Pd4Au4Ag, (100) film, about 8 Å thick (on the ordered crystal's own axes) | r2SCAN | density of electronic states g(E) within roughly 0.2 eV on either side of the Fermi level 0.784 states/eV per atom